DFT results

Mg₆AuAl₃ [P6₃mc] was studied in DFT (PBEsol), where its formation energy per atom equals -0.10 eV atom⁻¹. ReAlSi [I4mm] was studied in DFT (r2SCAN), where its formation energy per atom equals -0.51 eV atom⁻¹. Within DFT (r2SCAN), Na2MnTiS4 [P2/m] is found to have a formation energy per atom of -1.40 eV atom⁻¹. WNiB₂ [Pmma] was studied in DFT (r2SCAN), where its formation energy per atom equals -0.23 eV atom⁻¹. MoOs₆ [P6₃/m] was studied in DFT (r2SCAN), where its formation energy per atom equals -0.02 eV atom⁻¹. Within DFT (r2SCAN), BiTa3S6 [P63/mcm] is found to have a formation energy per atom of -1.08 eV atom⁻¹. MgSb₂S₄ [C2/m] was studied in r2SCAN+rVV10, where its formation energy per atom equals -0.70 eV atom⁻¹. Within r2SCAN+rVV10, MgSb2I2 [P-3m1] is found to have a formation energy per atom of -0.70 eV atom⁻¹. Within DFT (r2SCAN), MnSn₄ [Im-3m] is found to have a formation energy per atom of 0.09 eV atom⁻¹. HfGeO4 [Cmmm] was studied in DFT (r2SCAN), where its formation energy per atom equals -2.71 eV atom⁻¹. Within r2SCAN+rVV10, AlSi₄P [P3m1] is found to have a formation energy per atom of -0.18 eV atom⁻¹. Within hybrid DFT (HSE06), MgIn₂GeAsP₃ [Cm] is found to have a formation energy per atom of -0.35 eV atom⁻¹. Within r2SCAN+rVV10, Hg₂BeTe₃ [Cc] is found to have a formation energy per atom of -0.25 eV atom⁻¹. Within DFT (r2SCAN), MgHfH₄ [R-3m] is found to have a formation energy per atom of -0.42 eV atom⁻¹. Within DFT (r2SCAN), Ti₃SbB₃O₁₃ [R3] is found to have a formation energy per atom of -2.64 eV atom⁻¹. Within r2SCAN+rVV10, Cs3AsS3 [P213] is found to have a formation energy per atom of -1.14 eV atom⁻¹. Within DFT (r2SCAN), CuAsSe [Pnma] is found to have a formation energy per atom of -0.17 eV atom⁻¹. RbB₂PO₆ [Pna2₁] (no spin) was studied in DFT (r2SCAN), where its formation energy per atom equals -2.52 eV atom⁻¹. SrBi₄Nb₂O₁₁Te [Pmc2₁] was studied in DFT (r2SCAN), where its formation energy per atom equals -2.08 eV atom⁻¹. Within r2SCAN+U, Cu₂ZnNiO₄ [P4₁22] is found to have a formation energy per atom of -1.09 eV atom⁻¹. CaAlGe [P-62m] was studied in DFT (r2SCAN), where its formation energy per atom equals -0.53 eV atom⁻¹. Within r2SCAN+rVV10, YC [C2/m] is found to have a formation energy per atom of -0.37 eV atom⁻¹. LaDyTi₂O₅S₂ [I4mm] was studied in DFT (r2SCAN), where its formation energy per atom equals -3.19 eV atom⁻¹. TaB [I41/amd] was studied in DFT (r2SCAN), where its formation energy per atom equals -0.86 eV atom⁻¹.